Computed values

At the r²SCAN level, ScZrN2 (space group R-3m) shows a lattice parameter a of 3.211 Å, a unit-cell parameter c of 15.74 Å, a volumetric mass density of 5.822 g/cm^3, an average nearest-neighbor distance of 2.270 Å and a shortest nearest-neighbor distance of 2.270 Å.
At the r²SCAN level, a Sn atom occupying an Al lattice site (site 2 of 5) in GaAl5As3Sb3 (space group Pm) (1-in-20 replacement) shows a lattice parameter a of 7.280 Å, a b-axis length of 4.218 Å, a unit-cell parameter c of 10.28 Å, an average distance from the dopant site to its 4 nearest neighbors of 2.732 Å and a relative variation of the volume per atom of 1.380 %.